At the ωB97M-V//r2SCAN+rVV10 level, gaseous AlHF2 (remark: only r2SCAN+rVV10 has a lab check's verdict) shows an energy of dimerization per dimer, negative for a bound dimer of -2.00 eV.